| Crystal | System | Functional | Remark | ΔE$_{seg}$ (bulk Mo substitutional reference, negative = exothermic segregation) [eV] |
|---|---|---|---|---|
| bcc Mo Σ19 (116)[1$\bar{1}$0] symmetric tilt grain boundary containing Ge | one solute per 0.61 nm² of GB, occupying the Mo site that is most compressed | r²SCAN | this method missed its lab check | -1.43 |